compound  symmetry  method  remark  energy of mixing ΔE_mix (reference states: Ca2AuBi and Ca2CuBi, both in space group Fm-3m) [meV/atom]
Ca6CuAu2Bi3  Immm  HSE  doubtful: it includes the strain energy of another functional's geometry  -0.746